First-principles data

rev-vdW-DF2 predicts that the band of the O-H stretch of hydrogen-bonded OH bonded to Si (one mode per cell) at the reacting site after the step O-H* + O-HfCl3* → (O)2HfCl2* + HCl (earlier: HfCl4 binds at O-H and loses Cl as HCl) on amorphous SiO2 with 4.1 OH per nm² (1.5 nm² cell) (remark: one small patch, and a learned potential made the glass; the product may have lower forms) has a mean internuclear distance r of the bonds taking part in the stretch of 0.985 angstrom.